DFT results

PBEsol ΔSCF on r²SCAN+rVV10 geometries predicts that a surface Zr atom (bonded to 6 O, and to O of the adsorbate; 1.3 Å below the adsorbate-free surface's top heavy atom) beside intact adsorbed H2O on hydroxylated monoclinic ZrO2(-111), with 4.5 bridging OH per nm² (coverage 0.75 per nm²) (remark: its lab check passed, but had no case like this; a bond of the surface opens; less sure for a transition metal in a compound) has a Zr 3d5/2 relative binding energy (substrate line set to zero) of 0.31 eV.